r2SCAN+U gives NiAu2AlO6 (C2/c, no. 15) a b-axis electron effective mass of 2.8 m_e, an electron effective mass at 30° from [101] of 3.2 m_e and an electron effective mass at 6° from [10−1] of 4.8 m_e.
r2SCAN+U gives BaMgTiF7 (P21/c, no. 14) a mean atoms-in-molecules (AIM) charge on Ba of 1.77 e, a mean atoms-in-molecules (AIM) charge on Mg of 1.79 e, a mean atoms-in-molecules (AIM) charge on Ti of 2.20 e and a mean atoms-in-molecules (AIM) charge on F of -0.82 e.
r2SCAN+U predicts that VSbO2 (C2/m, no. 12) has a modulus of the antimony nuclear quadrupole coupling e²Qq/h of 497 MHz, a highest Sb NQR frequency of 149 MHz, a Vzz at the O nucleus of 3.54 ×10²¹ V/m², an O quadrupolar asymmetry parameter ηQ of 0.20, a modulus of the oxygen nuclear quadrupole coupling e²Qq/h of 2.19 MHz and a highest O NQR frequency of 0.651 MHz.
r²SCAN gives Fe2Ni (P-3m1, no. 164) an average volume of iron atoms by Bader partitioning of 11.4 Å^3 and an average volume of nickel atoms by Bader partitioning of 11.7 Å^3.
r²SCAN predicts that Tl2CaF8 (C2/m, no. 12) has a me* of 0.63 m_e.
HSE gives KCe2CuS4 (Cmcm, no. 63) a calculated direct gap Eg^dir of 2.10 eV.
r2SCAN+rVV10 gives Bi3AlS6 (Cmc21, no. 36) a ΔEf of -0.62 eV atom⁻¹.
r²SCAN gives FeCo4Ni8 (C2/m, no. 12) a mean atoms-in-molecules (AIM) charge on Fe of 0.43 e, a mean atoms-in-molecules (AIM) charge on Co of 0.14 e and a mean atoms-in-molecules (AIM) charge on Ni of -0.12 e.
r²SCAN gives RbMnBi (P4/nmm, no. 129) an average spin moment ms per Mn site including the moments it induces of 4.77 μB.
r2SCAN shifted to the HSE06 gap predicts that Cm(CN2)Cl (P21/m, no. 11) has a threshold energy for direct absorption of 1 per micrometer of 4.94 eV, a calculated excess of the optical onset over the energy gap of 0.27 eV, a threshold energy for direct absorption of 10 per micrometer of 5.02 eV, a direct optical absorption coefficient α at λ = 589 nm of 0.00 per μm and an ideal solar cell efficiency for a 0.5 μm thick absorber with direct absorption only of 0.0 %.
r²SCAN predicts that Zr2CBi (R-3m, no. 166) has a plasma frequency of 5.45 eV, an rms electron group velocity at EF of 6.78 ×10⁵ m/s, a ρ0λ product of 11.7 ×10⁻¹⁶ Ω m², a lowest free-carrier plasma energy of 2.97 eV, a max. plasma freq. of 6.33 eV and a ρ × λ (best axis) of 8.80 ×10⁻¹⁶ Ω m².
r2SCAN+U predicts that BaV3O8 (P-1, no. 2) has a depth of the other spin channel's band edge below the valence band maximum of 1.28 eV and a width of the fully spin-polarized energy window above the CBM of 0.51 eV.
r2SCAN+U gives Cr6O11 (P-1) an atomic volume of 9.6 Å3/atom.
r²SCAN gives VCo2Ni5 (Fmm2, no. 42) a mean atoms-in-molecules (AIM) charge on V of 1.10 e, a mean atoms-in-molecules (AIM) charge on Co of 0.10 e and a mean atoms-in-molecules (AIM) charge on Ni of -0.26 e.
r²SCAN predicts that Ti2Ga (P63/mmc, no. 194) has a real part of the dielectric function at 633 nm of 1.2 and an absorptive part ε2 of the complex permittivity for 633 nm light of 25.
r²SCAN gives Ni2GaSi3 (C2221) a mean atoms-in-molecules (AIM) charge on Ni of -0.70 e, a mean atoms-in-molecules (AIM) charge on Ga of 0.53 e and a mean atoms-in-molecules (AIM) charge on Si of 0.29 e.